Simulation summary

triclinic Al2TaNbN4O2 [P1, no. 1]; HSE06@PBE; calculated direct gap Eg,dir 4.382 eV
cubic Sr2HfSnO6 [Fm-3m, no. 225], pressure: 6 GPa; PBE0@PBE; calculated direct gap Eg,dir 6.619 eV
tetragonal NaBiPb2O6 [P4mm, no. 99]; HSE06@PBE; calculated direct gap Eg,dir 2.086 eV
ordered WSe1.5S0.5, two-dimensional (2D) nanosheet, under an in-plane biaxial strain of +2.4%; r2SCAN meta-GGA; calculated direct gap Eg,dir 1.426 eV
Cd3ZnSe4 [P3m1], -1.5% biaxial strain in the (0001) plane; DFT (PBEsol); calculated direct gap Eg,dir 0.511 eV
orthorhombic K2TaVO6 [Amm2, no. 38], under biaxial strain of -1.5% in the (001) plane; HSE06 hybrid DFT; calculated direct gap Eg,dir 3.895 eV
orthorhombic Ag2SO4 [Fddd, no. 70], keeping the Na2SO4 lattice; DFT (PBE); calculated direct gap Eg,dir 1.364 eV
tetragonal PbWO4 [I41/amd, no. 141]; HSE06@PBE; calculated direct gap Eg,dir 5.063 eV; vs observed: PbWO4 (scheelite, I41/a): band gap 3.9 eV
WSeTe, two-dimensional (2D) nanosheet; HSE06 hybrid DFT; calculated direct gap Eg,dir 2.056 eV
rhombohedral WS2 [R3m, no. 160], pressure: 3 GPa; PBE0@PBE; calculated direct gap Eg,dir 3.124 eV; vs observed: WS2 (3R, R3m) at ambient pressure: smallest direct gap 2.06 eV (77 K, A exciton transition energy, exciton binding not added)
tetragonal CdIn2Se4 [I-4, no. 82], keeping the ZnIn2Se4 lattice; HSE06@PBE; calculated direct gap Eg,dir 1.581 eV; vs observed: unstrained CdIn2Se4 (β, I-4): smallest direct gap 1.49 eV (absorption edge)
orthorhombic ordered Sn0.2Si0.3Ge0.5 [Imm2, no. 44], [010] axis strained uniaxially by -1.5%; vdW-DF-cx; calculated direct gap Eg,dir 0.285 eV